## decomposition of chemisorbed or physisorbed CH2N to surface-bound HCN and H on Co/Si-terminated CoSi(100)
rev-vdW-DF2 results
C-H distance in the transition state (breaking bond): 1.64 Å
magnitude of the transition state's imaginary frequency (rigid slab): 523 cm-1
net Bader charge on the adsorbate in the transition state: -0.39 e
zero-point correction to the forward barrier: -0.22 eV

## *HCHO → *HCO + *H on Al3Ti(110) (Al-terminated)
rev-vdW-DF2 results
C-H distance in the transition state (breaking bond): 1.76 Å
magnitude of the transition state's imaginary frequency (rigid slab): 723 cm-1
net Bader charge on the adsorbate in the transition state: -2.24 e
zero-point correction to the forward barrier: -0.21 eV

## H loss from C2H5* to give C2H4* and H* on the Al-terminated (100) facet of RuAl already carrying 9.3 Al adatoms per nm², 1.07 nm² surface supercell
rev-vdW-DF2 results
C-H distance in the transition state (breaking bond): 1.58 Å
magnitude of the transition state's imaginary frequency (rigid slab): 1245 cm-1
net Bader charge on the adsorbate in the transition state: -1.42 e
zero-point correction to the forward barrier: -0.18 eV

## the reaction CH2NH* → CHNH* + H* on Al/Ir-terminated IrAl(110)
rev-vdW-DF2 results
C-H distance in the transition state (breaking bond): 1.35 Å
magnitude of the transition state's imaginary frequency (rigid slab): 367 cm-1
net Bader charge on the adsorbate in the transition state: -0.63 e
zero-point correction to the forward barrier: -0.13 eV